DFT results

[TPSS] CdCl₂, free-standing 2D crystal: electron affinity = 3.80 eV
[GGA-PBE] ordered Mg₀.₅Cd₀.₅Te (P3m1), (112̄0) surface plane, t_film = 6.8 Å: electron affinity = 3.05 eV